Calculated properties

a bilayer of WSiGeN4 (N-Ge-N-W-N-Si-N from the bottom) on MoSi2N4 in AbBcBbA CaAbAaC stacking (sites lettered from the bottom, anions in capitals, strained to a common lattice) was studied in r2SCAN+rVV10 (remark: not checked against measurements), where its E − E(AbBcBbA BcCaCcB) equals 4.06 meV per unit cell, its vertical separation between the closest atomic planes of neighboring layers equals 2.937 angstrom, its potential step (top vacuum minus bottom vacuum) equals 462.7 mV, its ω_shear (rigid layers) equals 16.6 1/cm, its LB mode frequency (rigid-layer approximation) equals 30.9 1/cm and its electron transfer from the bottom layer to the top layer equals 1.79 ×10¹² cm⁻².

a bilayer of MoSiGeN4 (N-Si-N-Mo-N-Ge-N from the bottom) in AbBcBbA AbBcBbA stacking (atomic planes listed from the bottom, A/B/C for anions and a/b/c for cations) was studied in r2SCAN+rVV10 (remark: not checked against measurements), where its E − E(AbBcBbA BcCaCcB) equals 69.47 meV per unit cell, its vertical separation between the closest atomic planes of neighboring layers equals 3.466 angstrom and its potential step (top vacuum minus bottom vacuum) equals -1045.1 mV.

a bilayer of WSiGeN4 (N-Si-N-W-N-Ge-N from the bottom) on WSi2N4 in AbBcBbA CaAbAaC stacking (sites lettered from the bottom, anions in capitals, strained to a common lattice) was studied in rev-vdW-DF2 (remark: not checked against measurements), where its E − E(AbBcBbA BcCaCcB) equals 0.04 meV per unit cell, its vertical separation between the closest atomic planes of neighboring layers equals 2.998 angstrom, its potential step (top vacuum minus bottom vacuum) equals -696.6 mV, its ω_shear (rigid layers) equals 14.7 1/cm and its LB mode frequency (rigid-layer approximation) equals 26.2 1/cm.